Simulation summary

tetragonal TaTiScO6 (P42nm, no. 102)
functional: DFT (PBEsol)
θD^el: 604.2 K

NaLiB2C2 (Pmm2)
functional: DFT (PBEsol)
θD^el: 1067 K

Mg5S4Se (I4/mmm)
functional: DFT (PBEsol)
θD^el: 522.0 K

orthorhombic NiTaSrAs2 (F222, no. 22)
functional: DFT (PBEsol)
θD^el: 230.7 K

MgTl2SiTe2Se2 (C2)
functional: HSE06 hybrid DFT
θD^el: 137.0 K

Zn5Te3Se2 (C2)
functional: PET-MAD-S 1.6 (machine-learned potential)
θD^el: 243.6 K

Sr2ScAgTe4 (P2/m)
functional: PET-OMAD-S (machine-learned potential)
θD^el: 204.1 K

monoclinic PdAg3PtNb (Pm, no. 6)
functional: PET-MAD-S 1.6 (machine-learned potential)
θD^el: 235.5 K

orthorhombic SnIn2ZnN4 (Pmm2, no. 25)
functional: DFT (PBEsol)
θD^el: 393.0 K

triclinic InHgTlBr5Cl (P1, no. 1)
functional: r2SCAN meta-GGA
θD^el: 91.10 K

monoclinic InSc2YN4 (P2/m, no. 10)
functional: DFT (PBEsol)
θD^el: 658.4 K

TaMoAs2 (P-3m1)
functional: DFT (PBEsol)
θD^el: 435.6 K

monoclinic Sc4GeBiTe2 (P2/m, no. 10)
functional: r2SCAN meta-GGA
θD^el: 301.7 K

orthorhombic WNb2HfSi2 (Fmm2, no. 42)
functional: DFT (PBEsol)
θD^el: 423.0 K

orthorhombic Cu2In3TlCl4Br4 (Amm2, no. 38)
functional: PET-OMAD-S (machine-learned potential)
θD^el: 162.4 K

ScGa2AlN4 (Pm)
functional: PET-MAD-S 1.6 (machine-learned potential)
θD^el: 620.9 K

cubic Ge5Sb3 (Pm-3m, no. 221)
functional: DFT-LDA
remark: doubtful
θD^el: 270.9 K

trigonal TlCaSbCl6 (P312, no. 149)
functional: DFT (PBEsol)
θD^el: 136.2 K

MoIr6Ga (P4/mmm)
functional: HSE06 hybrid DFT
θD^el: 434.8 K

K4Cd2PbSn (Amm2)
functional: DFT (PBEsol)
θD^el: 146.2 K

monoclinic NaSbSeS (P2/m, no. 10)
functional: PET-OMat-S (machine-learned potential)
θD^el: 255.3 K

tetragonal Cu2V (I4/mmm, no. 139)
functional: DFT (PBEsol)
θD^el: 400.8 K

rhombohedral AlYCO (R-3m, no. 166)
functional: DFT (PBEsol)
θD^el: 681.9 K

trigonal InCdRbI6 (P312, no. 149)
functional: DFT (PBEsol)
θD^el: 86.96 K

monoclinic TaSc2C2 (C2/c, no. 15)
functional: DFT (PBEsol)
θD^el: 548.4 K

Zr2Ru3NiSi3 (Amm2)
functional: r2SCAN meta-GGA
θD^el: 409.9 K

monoclinic Yb2La2Se5S (Cm, no. 8)
functional: MACE-MPA-0 (machine-learned potential)
remark: doubtful: it relaxed to a cell whose proportions differ from the given one's by over 8%
θD^el: 178.3 K

orthorhombic Cu2SiS2Se (Imm2, no. 44)
functional: DFT (PBEsol)
θD^el: 352.8 K

monoclinic Rh2AsBi (P21/c, no. 14)
functional: DFT (PBEsol)
θD^el: 241.0 K

VW2Si6 (C222)
functional: DFT (PBEsol)
θD^el: 625.8 K

Ti2NbFe (Cmmm)
functional: DFT (PBEsol)
θD^el: 373.8 K

trigonal Cd2RaP2 (P-3m1, no. 164)
functional: DFT (PBEsol)
θD^el: 250.2 K